First-principles data

palladium ditelluride in P-3m1 by LDA+SOC -> density of states N(E) averaged over approximately EF ± 0.2 eV 0.515 states/eV per atom, ⟨vF⟩ 5.855 10⁵ m/s